First-principles data

CeLaTe₆ (space group Amm2), nanosheet, 2 layers by PBE+D3(BJ) -> net magnetization 0.1 μB per atom